Crystal & Case & Method & Remark & Result \\
\hline
amorphous In-Ga oxide (In:Ga = 2:1) & O atom (bonded to 4 In at 2.08 to 2.34 Å), defect-free, quenched sample 5 & LAK on r2SCAN geometries & such values missed their lab check; a learned potential made the glass; the sign means little, as η is near 1 & C_Q(¹⁷O) -1.55 MHz \\
amorphous In-Ga-Zn oxide (In:Ga:Zn = 2:3:1) & O atom (neighbours Ga at 1.79 Å (which has 4 O), In at 2.11 Å (5 O), In at 2.14 Å (6 O); 3.22 Å from the defect) at an O vacancy with one H 2.5 Å away (charge -1; as H on metal; the missing O was bonded to 2 Ga and 1 Zn; the metals nearest to the vacant site are Ga at 1.4 Å, Zn at 1.6 Å, Ga at 2.9 Å, Ga at 3.4 Å and Zn at 3.4 Å) & HSE06 on r2SCAN geometries & such values missed their lab check; a learned potential made the glass; metals trap two of the electrons, and in HSE06 such forms are almost never as stable as charge +1 & C_Q(¹⁷O) 4.98 MHz; η_Q 0.75 \\